{"compound": "MnAu2", "space_group": "I4/mmm, no. 139", "system": "(001) slab, 4.3 Å thick", "method": "LDA", "surface energy [J/m2]": 2.0}
{"compound": "Al3NPSb", "space_group": "Cm, no. 8", "system": "(010) slab, 7.3 Å thick", "method": "r²SCAN+D3(BJ)", "remark": "doubtful: it includes the strain energy of another functional's geometry", "surface energy [J/m2]": 0.7}
{"compound": "CoNiF4", "space_group": "Cmmm, no. 65", "system": "(010) slab, 13.3 Å thick", "method": "PBE", "surface energy [J/m2]": 0.5}
{"compound": "SnGeO4", "space_group": "I-4m2, no. 119", "system": "(100) slab, 3.9 Å thick", "method": "r²SCAN", "surface energy [J/m2]": 0.9}
{"compound": "rhombohedral antimony", "system": "(0001) slab, 14.7 Å thick", "method": "LDA", "remark": "doubtful: it includes the strain energy of another functional's geometry", "surface energy [J/m2]": 0.3}
{"compound": "WMo3", "space_group": "Cmmm, no. 65", "system": "(010) slab, 4.4 Å thick", "method": "EAM (force field)", "surface energy [J/m2]": 2.3}
{"compound": "Zr4AuP", "space_group": "P4/mcc, no. 124", "system": "(101) slab, 8.3 Å thick", "method": "PET-OMAD-S (machine-learned potential)", "surface energy [J/m2]": 1.6}
{"compound": "Co3Fe", "space_group": "Pm-3m", "system": "(111) surface, 8.0 Å film", "method": "PBEsol", "surface energy [J/m2]": 2.5}
{"compound": "Ti2CN", "space_group": "Pmmn, no. 59", "system": "(100) slab, 9.0 Å thick", "method": "optB88-vdW", "remark": "doubtful: it includes the strain energy of another functional's geometry", "surface energy [J/m2]": 3.5}
{"compound": "MgHg2Zn3O6", "space_group": "C2, no. 5", "system": "(100) slab, 10.1 Å thick", "method": "PET-MAD-S 1.6+D3(BJ) (machine-learned potential)", "surface energy [J/m2]": 0.9}
{"compound": "ScGaO3", "space_group": "R3c", "system": "(11-20) surface, 10.3 Å film", "method": "r²SCAN", "remark": "doubtful: it includes the strain energy of another functional's geometry", "surface energy [J/m2]": 1.5}
{"compound": "AgCu3O2", "space_group": "R-3m", "system": "(0001) surface, 9.2 Å film", "method": "PBE+U", "remark": "doubtful: it includes the strain energy of another functional's geometry", "surface energy [J/m2]": 0.2}